[GFN1-xTB (tight binding)] Pd (Fm-3m), +2% biaxial strain in the (001) plane: E(ε) − E(0) = -0.307 meV atom⁻¹, average in-plane stress (tensile positive) = 0.633 GPa